First-principles data

ZrO2 (polar orthorhombic Pca2₁) doped with Er on 6.25% of the cation sublattice and charge-balanced by vacancies on 1.56% of O sites, biaxially strained (+2%) (001) film, single Zr30Er2O63 SQS, coherent polarization reversal by exchange of the polar and nonpolar spacer layers | r2SCAN meta-GGA (remark: not checked against measurements) | end-point energy difference of the switching path (final minus initial) at fixed dopant arrangement 7.4 meV per formula unit | spontaneous polarization P_s (half the switched charge along c) 37.3 μC/cm²